Computed values

## Rh2PtSc (P4/mmm, no. 123), external pressure of 10 GPa
mBEEF results
density of states N(E) averaged over approximately EF ± 0.2 eV: 0.713 states/eV per atom
⟨vF⟩: 5.032 10⁵ m/s

## ordered Cd0.8Zn0.2Se (I-4m2, no. 119)
LC-ωPBE results
cell volume per atom: 26 Å³/atom

## BaBO3 (P1, no. 1), external pressure of 4.5 GPa
GW (G0W0@HSE06) results
computed direct gap Eg,dir: 6.894 eV

## InIrTiCa (F-43m, no. 216)
PBEsol results
remark: doubtful
relative permittivity εr (electronic contribution, averaged over directions): 26.90
direction-averaged n(0): 5.186

## ZrHf2SSe5 (Cm, no. 8), -2% (001) biaxial strain
HSE06+D3 results
computed bandgap energy: 0.9 eV

## Ti3Cu4 (I4/mmm), -0.5% uniaxial strain along [001]
HISS results
computed bandgap energy: 0.0 eV

## ZnSeF (C2, no. 5), +2.4% (001) biaxial strain
PBEsol results
lowest q = 0 optical phonon frequency ν_opt (minus sign if imaginary): 43.89 1/cm

## Rh4Co (I4/m)
r2SCAN+rVV10 results
net magnetic moment μ: 0.7 Bohr magnetons per atom